Computed values

| Formula | Case | Method | Remark | Local s spin magnetization inside the PAW sphere [electrons] | Atomic p spin population (PAW sphere) [electrons] | l = 2 spin population in the atom's PAW augmentation sphere [electrons] |
|---|---|---|---|---|---|---|
| low-density amorphous InGaZnO4 (5.53 g/cm³) | In atom (neighbours O at 2.10, 2.11 and 2.11 Å; nearest metal Zn at 2.74 Å; 2.06 Å from the defect) with the most spin in its sphere at an O vacancy holding one H (charge 0; as H on metal; the missing O was bonded to 2 In, 1 Ga and 1 Zn; nearest metals Zn at 1.6 Å, In at 2.1 Å, In at 2.7 Å, Ga at 3.2 Å and Zn at 3.5 Å) | LAK on r²SCAN geometries | a learned potential made the glass; this form is never the stable one in HSE06 | 0.169 | 0.109 | -0.013 |